{"compound": "NbWO4", "space_group": "I41md", "system": "neutral W-on-Nb antisite, 36-atom cell", "method": "r2SCAN", "average outward breathing displacement of the defect's nearest neighbours [Å]": -0.055, "largest displacement of a host atom [Å]": 0.076}